First-principles data

formula; space group; method; modulus of elasticity in shear [GPa]; Young's modulus E [GPa]
sodium molybdenum selenide NaMo3Se3; #176; r2SCAN+rVV10; 24; 62
Ca9Sb2(BO3)3As; P63/mcm; r2SCAN; 46; 113
iridium antimonide IrSb2; #14; r2SCAN+rVV10; 84; 209
alpha-Mg3As2; -; r2SCAN+rVV10; 31; 77
Sb3TeSe3; I-43m; r2SCAN+rVV10; 12; 31
manganese tungsten silicide Mn2WSi; #225; r2SCAN; 158; 404
Zn3WO6; Pa-3; r2SCAN; 47; 125
lithium scandium telluride LiScTe2; #227; r2SCAN; 25; 62